We ran GW (G0W0 from PBE) on KNbO3 in Pm-3m (+2.4% uniaxial strain along [111], other dimensions held) and found that its calculated min. direct gap is 2.952 eV.